With PET-OMat-S (machine-learned potential), we obtain for AlGa₃BSb₅ (space group R3m, #160) (+2% biaxial strain parallel to (0001)) an E_strain of 7.086 meV atom⁻¹ and a ⟨σ∥⟩ (tension positive) of 2.003 GPa.
Calculations on Co₃RuNbTa (space group R3m, #160) (+2.4% biaxial strain parallel to (112̄0)) with MACE-MPA-0 (machine-learned potential) yield an E_strain of 14.49 meV atom⁻¹ and a ⟨σ∥⟩ (tension positive) of 6.847 GPa.
Calculations on W₈Nb (space group I4/mmm, #139) (-1.5% biaxial strain parallel to (001)) with MACE-MPA-0 (machine-learned potential) yield an E_strain of 14.86 meV atom⁻¹ and a ⟨σ∥⟩ (tension positive) of -9.961 GPa.
With EAM (force field), we obtain for Fe₄TiMg (space group F4̄3m, #216) (-0.5% [111] uniaxial strain) an E_strain of 0.230 meV atom⁻¹ and a uniaxial stress σ (positive in tension) of -1.051 GPa.
Calculations on Zn₄Sc₃Si₄ (space group Immm, #71) (-3.6% [010] uniaxial strain) with PET-OMAD-S (machine-learned potential) yield an E_strain of 6.441 meV atom⁻¹ and a uniaxial stress σ (positive in tension) of -3.590 GPa.
With PET-OMat-S (machine-learned potential), we obtain for Al₈Au₂PdZnY₄ (space group Cm, #8) (+3% [001] uniaxial strain) an E_strain of 6.698 meV atom⁻¹ and a uniaxial stress σ (positive in tension) of 3.575 GPa.
With r2SCAN, we obtain for MoCo4Al5 (space group P4/mmm) (-3% biaxial strain in the (100) plane) (remark: doubtful) an E_strain of 19.91 meV atom⁻¹.
Calculations on γ-GaSe (space group R3m) (+1.6% uniaxial strain along [1-100]) with PET-OMat-S+D3(BJ) (machine-learned potential) yield an E_strain of 1.586 meV atom⁻¹ and a uniaxial stress σ (positive in tension) of 1.287 GPa.
Calculations on Nb7Ni6 (space group R-3m) (-1% uniaxial strain along [1-100]) with PET-OMAD-S (machine-learned potential) yield an E_strain of 0.852 meV atom⁻¹ and a uniaxial stress σ (positive in tension) of -1.917 GPa.
With PBEsol, we obtain for InCu₂TlCl₆ (space group R3̄, #148) (-0.75% [112̄0] uniaxial strain) an E_strain of 0.074 meV atom⁻¹ and a uniaxial stress σ (positive in tension) of -0.103 GPa.
With PET-OMat-S (machine-learned potential), we obtain for NiPtCoFe (space group Pmmm, #47) (+1% [010] uniaxial strain) an E_strain of 0.560 meV atom⁻¹ and a uniaxial stress σ (positive in tension) of 1.433 GPa.
With CHGNet 0.3.0 (machine-learned potential), we obtain for La2Zr2O7 (space group Fd-3m) (+2% biaxial strain in the (001) plane, other dimensions held) an E_strain of 11.22 meV atom⁻¹ and a ⟨σ∥⟩ (tension positive) of 6.119 GPa.
Calculations on Ga4Al2AsSb5 (space group C2) (+1% biaxial strain in the (001) plane) with MACE-MPA-0 (machine-learned potential) yield an E_strain of 1.529 meV atom⁻¹ and a ⟨σ∥⟩ (tension positive) of 0.847 GPa.
With MACE-MPA-0 (machine-learned potential), we obtain for Cd6S2Se3Te (space group Cm) (+1.6% biaxial strain in the (001) plane, other dimensions held) an E_strain of 4.178 meV atom⁻¹ and a ⟨σ∥⟩ (tension positive) of 1.351 GPa.
Calculations on ordered Cd₀.₃₇₅Zn₀.₆₂₅S₀.₇₅Te₀.₂₅ (space group P3m1, #156) (+0.8% biaxial strain parallel to (0001)) with SevenNet-0+D3(BJ) (machine-learned potential) yield an E_strain of 0.912 meV atom⁻¹ and a ⟨σ∥⟩ (tension positive) of 0.763 GPa.
With r²SCAN+D3(BJ), we obtain for ZrSnTe4 (space group Cmc21) (+0.75% uniaxial strain along [010]) an E_strain of 0.113 meV atom⁻¹ and a uniaxial stress σ (positive in tension) of 0.173 GPa.
With PET-OMat-S (machine-learned potential), we obtain for AlNiPdTi (space group P6̄m2, #187) (+1% biaxial strain parallel to (101̄0)) an E_strain of 2.135 meV atom⁻¹ and a ⟨σ∥⟩ (tension positive) of 2.337 GPa.
Calculations on Cu₃Se₂ (space group R32, #155) (+3.6% biaxial strain parallel to (0001)) with PET-OMAD-S (machine-learned potential) yield an E_strain of 10.58 meV atom⁻¹ and a ⟨σ∥⟩ (tension positive) of 2.888 GPa.
Calculations on Hf3VCo4 (space group P4/mmm) (+2% biaxial strain in the (001) plane) with SevenNet-l3i5 (machine-learned potential) yield an E_strain of 5.571 meV atom⁻¹ and a ⟨σ∥⟩ (tension positive) of 3.200 GPa.
With MACE-MPA-0 (machine-learned potential), we obtain for Al₂Ag₃Co₂ (space group C2/m, #12) (-2.4% biaxial strain parallel to (001)) an E_strain of 4.485 meV atom⁻¹ and a ⟨σ∥⟩ (tension positive) of -2.066 GPa.
Calculations on Hf₄BC₃ (space group Pm3̄m, #221) (uniaxial [111] strain of +2.4%, laterally clamped) with r2SCAN (remark: doubtful) yield an E_strain of 9.630 meV atom⁻¹.
With MACE-MPA-0 (machine-learned potential), we obtain for Nb₁₁Ta (space group Immm, #71) (-1% biaxial strain parallel to (010)) an E_strain of 2.477 meV atom⁻¹ and a ⟨σ∥⟩ (tension positive) of -2.337 GPa.
With PBEsol, we obtain for TaNb2VN4 (space group Pmm2) (+3% biaxial strain in the (001) plane) an E_strain of 41.19 meV atom⁻¹ and a ⟨σ∥⟩ (tension positive) of 21.07 GPa.
Calculations on Mn₃Ge (space group Pm3̄m, #221) (-3% [001] uniaxial strain) with PET-OMat-S (machine-learned potential) yield an E_strain of 2.607 meV atom⁻¹ and a uniaxial stress σ (positive in tension) of -2.156 GPa.
Calculations on Bi₂PbTe₂Se₂ (space group P2/m, #10) (-1.5% [100] uniaxial strain) with rev-vdW-DF2 yield an E_strain of 1.042 meV atom⁻¹ and a uniaxial stress σ (positive in tension) of -0.682 GPa.
With PET-MAD-S 1.6 (machine-learned potential), we obtain for Pt (platinum) (space group R3̄m, #166) (-1% biaxial strain parallel to (0001)) an E_strain of 2.761 meV atom⁻¹ and a ⟨σ∥⟩ (tension positive) of -3.058 GPa.
Calculations on Cd2Hg3S5 (space group R3m) (-2.4% uniaxial strain along [1-100]) with SOGGA yield an E_strain of 2.067 meV atom⁻¹ and a uniaxial stress σ (positive in tension) of -1.036 GPa.
Calculations on ordered Cs₂Zn₀.₅Cd₀.₅SbH (space group Pm, #6) (uniaxial [001] strain of +1%, laterally clamped) with PBEsol yield an E_strain of 0.132 meV atom⁻¹ and a uniaxial stress σ (positive in tension) of 0.160 GPa.
Calculations on Rb2LiAsF6 (space group Fm-3m) (-3.6% uniaxial strain along [001], other dimensions held) with PET-OMat-S+D3(BJ) (machine-learned potential) yield an E_strain of 4.052 meV atom⁻¹ and a uniaxial stress σ (positive in tension) of -2.622 GPa.
With PET-OMAD-S (machine-learned potential), we obtain for PtHfCa₄O₈ (space group P2/m, #10) (-4.5% biaxial strain parallel to (010), zero out-of-plane strain) an E_strain of 52.67 meV atom⁻¹ and a ⟨σ∥⟩ (tension positive) of -16.45 GPa.
With GFN1-xTB (tight binding), we obtain for ordered Ga₀.₂₅Al₀.₇₅P (space group Pmm2, #25) (-0.75% biaxial strain parallel to (100)) an E_strain of 0.910 meV atom⁻¹ and a ⟨σ∥⟩ (tension positive) of -0.997 GPa.
With EAM (force field), we obtain for Ni₅Pt₂Co (space group I4/mmm, #139) (uniaxial [001] strain of +1.5%, laterally clamped) an E_strain of 1.555 meV atom⁻¹ and a uniaxial stress σ (positive in tension) of 2.857 GPa.